Within DFT-LDA, anatase-type TiO₂ doped with 1 Ti-site Al and 1 O-site F per 16 formula units (lowest-energy configuration found, zero stress) (remark: the same calculation in r2SCAN+rVV10 missed its lab check; these methods wrongly put other TiO2 phases below rutile) is found to have an energy relative to the rutile phase of -15.4 meV per formula unit.
Within DFT (PBEsol), α-PbO2-type TiO2 with 1 S for O in 8 formula units (stress-free) (remark: the same calculation in r2SCAN+rVV10 missed its lab check; functionals give different forms of the α-PbO2-type cell; these methods wrongly put other TiO2 phases below rutile; the α-PbO2-type cell's phonons weren't tested) is found to have an energy relative to the rutile phase of -20.5 meV per formula unit.
Within DFT-LDA, the α-PbO₂-type polymorph of TiO₂ with 2 substitutional Al (Ti site) and 1 O vacancy per 8 TiO₂ units (lowest-energy configuration found, zero stress) (remark: the same calculation in r2SCAN+rVV10 missed its lab check; a lower form of the rutile cell exists; a lower form of the α-PbO2-type cell exists; these methods wrongly put other TiO2 phases below rutile; the α-PbO2-type cell's phonons weren't tested) is found to have an energy relative to the rutile phase of 9.3 meV per formula unit.
TiO₂ (anatase, 8 f.u.) with Ti partially replaced by 1 La and 1 P (lowest-energy configuration found, zero stress) was studied in DFT-LDA (remark: the same calculation in r2SCAN+rVV10 missed its lab check; the rutile cell is partly reconstructed; the anatase cell is probably only metastable; the anatase cell is partly reconstructed; these methods wrongly put other TiO2 phases below rutile), where its energy relative to the rutile phase equals -27.9 meV per formula unit.
Within DFT-LDA, α-PbO2-type TiO2 with 1 Dy for Ti and 1 Ta for Ti in 8 formula units (lowest arrangement found, stress-free) (remark: the same calculation in r2SCAN+rVV10 missed its lab check; the α-PbO2-type cell is partly reconstructed; these methods wrongly put other TiO2 phases below rutile; the α-PbO2-type cell's phonons weren't tested) is found to have an energy relative to the rutile phase of -129.3 meV per formula unit.
Within r2SCAN+rVV10, anatase TiO2 with 1 In for Ti and 1 P for Ti in 8 formula units (lowest arrangement found, stress-free) (remark: this method missed its lab check; these methods wrongly put other TiO2 phases below rutile) is found to have an energy relative to the rutile phase of -29.0 meV per formula unit.
TiO₂ (anatase, 8 f.u.) with Ti partially replaced by 1 Be and 2 Sb (lowest-energy configuration found, zero stress) was studied in DFT (PBEsol) (remark: the same calculation in r2SCAN+rVV10 missed its lab check; the rutile cell is partly reconstructed; these methods wrongly put other TiO2 phases below rutile), where its energy relative to the rutile phase equals 73.5 meV per formula unit.
Within DFT-LDA, α-PbO2-type TiO2 with 1 Sc for Ti and 1 F for O in 16 formula units (lowest arrangement found, stress-free) (remark: the same calculation in r2SCAN+rVV10 missed its lab check; these methods wrongly put other TiO2 phases below rutile; the α-PbO2-type cell's phonons weren't tested) is found to have an energy relative to the rutile phase of -24.6 meV per formula unit.
Within HSE06 on r2SCAN+rVV10 geometries, (Sc, Cl)-codoped TiO₂ in the α-PbO₂ structure (2 Sc_Ti + 2 Cl_O in 8 f.u.) (lowest-energy configuration found, zero stress) (remark: the same calculation in r2SCAN+rVV10 missed its lab check; the α-PbO2-type cell is partly reconstructed; these methods wrongly put other TiO2 phases below rutile; the α-PbO2-type cell's phonons weren't tested) is found to have an energy relative to the rutile phase of -3.7 meV per formula unit.
brookite GeO2 (stress σ = 0) was studied in DFT (PBEsol) (remark: the same calculation in r2SCAN+rVV10 missed its lab check; the brookite cell's phonons weren't tested), where its energy relative to the rutile phase equals 172.3 meV per formula unit.
an α-PbO₂-type (TiO₂)_16 cell with Al occupying 1 and P occupying 1 of the Ti positions (lowest-energy configuration found, zero stress) was studied in DFT (PBEsol) (remark: the same calculation in r2SCAN+rVV10 missed its lab check; the rutile cell can't hold a distortion that may lower it; these methods wrongly put other TiO2 phases below rutile; the α-PbO2-type cell's phonons weren't tested), where its energy relative to the rutile phase equals -9.0 meV per formula unit.
a brookite (TiO₂)_16 cell with 1 O missing and 2 Gd occupying Ti positions (lowest-energy configuration found, zero stress) was studied in DFT (PBEsol) (remark: the same calculation in r2SCAN+rVV10 missed its lab check; the rutile cell is partly reconstructed; the rutile cell can't hold a distortion that may lower it; the brookite cell is partly reconstructed; these methods wrongly put other TiO2 phases below rutile; the brookite cell's phonons weren't tested), where its energy relative to the rutile phase equals -57.8 meV per formula unit.
α-PbO2-type TiO2 with 2 In for Ti and 2 Cl for O in 8 formula units (lowest arrangement found, stress-free) was studied in r2SCAN+rVV10 (remark: this method missed its lab check; the α-PbO2-type cell is partly reconstructed; these methods wrongly put other TiO2 phases below rutile; the α-PbO2-type cell's phonons weren't tested), where its energy relative to the rutile phase equals 29.6 meV per formula unit.
Within HSE06 on r2SCAN+rVV10 geometries, α-PbO₂-type TiO₂ with 4 Zr substituted for Ti per 8 formula units (1 SQS cell, stress = 0) (remark: the same calculation in r2SCAN+rVV10 missed its lab check; the α-PbO2-type cell is partly reconstructed; these methods wrongly put other TiO2 phases below rutile; the α-PbO2-type cell's phonons weren't tested) is found to have an energy relative to the rutile phase of -60.9 meV per formula unit.
α-PbO₂-type TiO₂ with 4 Sn substituted for Ti per 8 formula units (1 SQS cell, stress = 0) was studied in HSE06 on r2SCAN+rVV10 geometries (remark: the same calculation in r2SCAN+rVV10 missed its lab check; these methods wrongly put other TiO2 phases below rutile; the α-PbO2-type cell's phonons weren't tested), where its energy relative to the rutile phase equals 2.6 meV per formula unit.
Within DFT (PBEsol), an α-PbO₂-type (TiO₂)_8 cell with Y occupying 2 and W occupying 1 of the Ti positions (lowest-energy configuration found, zero stress) (remark: the same calculation in r2SCAN+rVV10 missed its lab check; the α-PbO2-type cell is partly reconstructed; these methods wrongly put other TiO2 phases below rutile; the α-PbO2-type cell's phonons weren't tested) is found to have an energy relative to the rutile phase of -202.3 meV per formula unit.